Computed values

compound	system	method	remark	result
RhCl(CO) adsorbed on Rh(211) precovered with 5.6 CO per nm²	1.07 nm² cell	rev-vdW-DF2	an adsorbed state may be short-lived	net Bader charge on the adsorbate -0.35 e; work function change on adsorption 0.11 eV
adsorbed N2 on Ru(0001) with preadsorbed Cl at 5.9 atoms/nm²	in-plane cell area 1.02 nm²	rev-vdW-DF2	-	net Bader charge on the adsorbate -0.20 e; work function change on adsorption 0.14 eV; highest harmonic wavenumber of the adsorbate 2145 cm-1
SiH2I2 on the Si-precovered (14.5 atoms nm⁻²), Si-terminated tetragonal WSi2(112) surface	in-plane cell area 1.24 nm²	rev-vdW-DF2	the surface itself rearranges; the layer rearranges into a lower form than its reference; an adsorbed state may be short-lived; the search may have missed a lower arrangement of the layer	net Bader charge on the adsorbate -0.02 e; work function change on adsorption -0.06 eV; highest harmonic wavenumber of the adsorbate 2180 cm-1
Co(iPr-dad)2 adsorbed on Si-terminated CoSi2(111) precovered with 5.4 Cl per nm²	1.49 nm² cell, iPr-dad: 1,4-diisopropyl-1,4-diazabutadiene	rev-vdW-DF2	-	net Bader charge on the adsorbate 0.83 e; work function change on adsorption -1.32 eV; highest harmonic wavenumber of the adsorbate 3106 cm-1